Calculated properties

## Bi substitutional at the Cl site of freestanding single-layer BiOCl
dielectric-dependent range-separated hybrid r²SCAN results
remark: such values missed their lab check
transition level above valence band (+2/+1): 2.38 eV
transition level below conduction band (+2/+1): 2.56 eV
transition level relative to the vacuum level (+2/+1): -6.43 eV
transition level above valence band (+1/0): 2.96 eV
transition level below conduction band (+1/0): 1.98 eV
transition level relative to the vacuum level (+1/0): -5.85 eV

## 4H-SiC (space group P63mc), interstitial H, in its lowest form at each charge
DD-r²SCAN results
remark: not checked against measurements
transition level above valence band (+1/-1): 1.88 eV
pressure coefficient of the transition level's height above the valence band (+1/-1): 2 meV/GPa
pressure coefficient of the transition level's depth below the conduction band (+1/-1): 1 meV/GPa